Computed values

Q: What does r2SCAN+rVV10 give for tetragonal YTeF [P4/nmm]?
A: The rms displacement along one axis at 298 K (Y) is 0.088 Å, the rms displacement along one axis at 298 K (Te) is 0.085 Å and the rms displacement along one axis at 298 K (F) is 0.108 Å.

Q: What does HSE06 + SOC give for electron carriers in triclinic Be₂(BO₃)(OH)·H₂O [P1]?
A: The highest power factor over relaxation time (300 K) is 3.1 ×10¹⁰ W/(m K² s), the highest power factor over relaxation time (600 K) is 8.6 ×10¹⁰ W/(m K² s) and the highest power factor over relaxation time (900 K) is 16 ×10¹⁰ W/(m K² s).